Crystal, Symmetry, Case, Theory, Remark, Result
insertion reaction TaBr5 + SiH2 → Ta(SiH2Br)Br4 in the gas phase, -, -, ωB97M-V//ωB97X-D3(BJ), this method missed its lab check on transition metals' reaction enthalpies; the bond is only partly broken in the product, reaction enthalpy at 298 K -212.3 kJ/mol; Gibbs energy of reaction at 100 °C and 1 bar -153.2 kJ/mol; Gibbs energy of reaction at 200 °C and 1 bar -137.0 kJ/mol; Gibbs energy of reaction at 300 °C and 1 bar -120.9 kJ/mol; Gibbs energy of reaction at 400 °C and 1 bar -104.9 kJ/mol
4H-SiC(0001) passivated with one OH group per surface silicon, -, "band of the torsion of OH bonded to Si (mixed with the motion of the slab's own bonds; 7 modes per cell), 1.0 nm² supercell", DFT (PBEsol), "an idealized termination; less sure, as it couples to atoms that were held", harmonic wavenumber (intensity-weighted mean) 555 cm-1
SiH2F2* → SiHF2* + H* on the Si-terminated tetragonal WSi2(112) surface, -, -, RPBE//rev-vdW-DF2, not checked against measurements, reaction energy (each species adsorbed separately) -1.11 eV
0.5 ML O(3-fold hollow)/Mo(110)-(2×1), -, "N atom (bonded to N and C, and to 2 Mo of the surface) of intact adsorbed benzotriazole, adsorbed at an areal density of 0.89/nm²", r2SCAN on r2SCAN+rVV10 geometries, -, "Bader charge of N (ground state) -0.80 e; Bader charge of N (with the core hole, counting its charge) -0.89 e; adsorbate's gain of Bader electrons with the core hole (which overstates the charge transfer) 0.93"
bare Ru(0001), -, "reaction HfCl4 → HfCl4* (between the inhibitors) at a full inhibitor layer of pivalic acid (bound by tBuCOOH → C5H9O2* + ½ H2; 3.8 per nm²), less one molecule per cell,, 1.57 nm² cell", optB88-vdW//r2SCAN+rVV10, "not checked against measurements; other bonds change too; the inhibitors move aside, over an unknown barrier", reaction energy (from the separated reactants to the adsorbed products) -2.25 eV
gaseous SiBrI2⁺, -, "singlet, cation of: bromodiiodosilyl radical", ωB97X-D3(BJ), -, harmonic wavenumber (mode 1 of 6 in ascending order) 84 cm-1; harmonic wavenumber (mode 2 of 6 in ascending order) 96 cm-1; harmonic wavenumber (mode 3 of 6 in ascending order) 181 cm-1; harmonic wavenumber (mode 4 of 6 in ascending order) 226 cm-1; harmonic wavenumber (mode 5 of 6 in ascending order) 550 cm-1; harmonic wavenumber (mode 6 of 6 in ascending order) 585 cm-1
elementary step Zn(C2H5)(hfac)* → hfac* + Zn(C2H5)* over Ir(111), -, hfac: hexafluoroacetylacetonate, harmonic transition-state theory on r2SCAN+rVV10//rev-vdW-DF2, the same calculation in rev-vdW-DF2 missed its lab check on barriers, "log10 of the forward rate constant in s⁻¹ (200 °C) 7.6; log10 of the forward rate constant in s⁻¹ (300 °C) 8.6; log10 of the forward rate constant in s⁻¹ (400 °C) 9.3; log10 of the backward rate constant in s⁻¹ (300 °C, per site at unit coverages) 11.1; log10 of the reaction probability per collision from the gas (300 °C) 0.0"
RhAl, Pm-3m, "bound N–vacancy pair, with the vacancy on the Rh site,, N coordination: 4 Al + 1 Rh", r2SCAN+rVV10 on rescaled r2SCAN geometries, not checked against measurements, "binding energy of interstitial N to the vacancy (positive if they attract, without zero-point energy) 2.45 eV; binding energy of interstitial N to the vacancy (positive if they attract, with zero-point energy from r2SCAN) 2.45 eV"
gas-phase unimolecular decomposition of the W(CO)(PH3) cation to the W(PH3) cation and neutral CO, -, -, ωB97M-V//ωB97X-D3(BJ), not checked against measurements, dissociation energy at 0 K 1.51 eV
SiO2, P3_121, "alpha-quartz, compressed in the [10-10] direction with the remaining stresses relaxed to zero", r2SCAN meta-GGA, -, strain energy (at 12% compressive strain) 54.1 meV/atom; strain energy (at 14% compressive strain) 76.4 meV/atom; strain energy (at 16% compressive strain) 103.7 meV/atom; strain energy (at 18% compressive strain) 136.3 meV/atom; strain energy (at 20% compressive strain) 174.6 meV/atom; strain energy (at 22% compressive strain) 217.9 meV/atom
polar orthorhombic (Pca21) ZrO2 with C on 3.12% of the cation sites, -, "stress-free, one quasi-random Zr31CO64 cell, uniform polarization reversal with oxygen crossing the cation planes, through Pbcm", HSE06 on r2SCAN+rVV10 geometries, -, calculated band gap (at the transition state) 4.96 eV
gaseous RuH(PF3)2, -, name: hydridobis(trifluorophosphine)ruthenium, binary-encounter-Bethe (BEB) theory on Hartree-Fock orbitals with an ωB97M-V threshold, not checked against measurements; Hartree-Fock's electronic state may differ from DFT's, "electron-impact ionization rate coefficient (Maxwellian electrons, kT = 2 eV) 3.3e-16 m³/s; electron-impact ionization rate coefficient (Maxwellian electrons, kT = 3 eV) 2.3e-15 m³/s; electron-impact ionization rate coefficient (Maxwellian electrons, kT = 5 eV) 1.4e-14 m³/s; electron-impact ionization rate coefficient (Maxwellian electrons, kT = 10 eV) 8.2e-14 m³/s"
isolated neutral Ba–Ta diatomic system, -, "for the lowest state found, signed by the polarity of the tantalum end", scalar-relativistic r2SCAN, -, dipole moment (0.4 Å apart) 0.75 D; dipole moment (0.45 Å apart) 2.75 D; dipole moment (0.5 Å apart) 2.36 D; dipole moment (0.6 Å apart) -2.39 D; dipole moment (0.7 Å apart) -4.54 D; dipole moment (0.8 Å apart) -6.23 D
IrAl(110) slab with one W atom substituted at the Ir site 2.3 Å below its Al/Ir-terminated surface, -, -, rev-vdW-DF2, this method missed its lab check on pure metals, "substitution energy (W taken from solid W, Ir returned to solid Ir) 2.88 eV; segregation energy (from the like site 4.4 Å deep, negative if this site is favored) -0.08 eV"
a free-standing (-111) film of 6 cation layers cut from monoclinic (P21/c) HfO2, -, "bare, doped with 2 Lu for Hf and 1 O vacancy per 44 Å² cell, dopants in the outermost cation layer", r2SCAN+rVV10, not checked against measurements, solution energy (taking up bixbyite Lu2O3 and giving off monoclinic HfO2) -0.197 eV per Lu; change on doping in the vacuum-level step (face near the dopants minus far face) -0.89 eV
substitutional Ga at a site 4.6 Å below the W(100) surface, -, -, rev-vdW-DF2, this method missed its lab check on pure metals, "substitution energy (Ga taken from gaseous GaH3 minus 3/2 H2, W returned to solid W) -0.39 eV"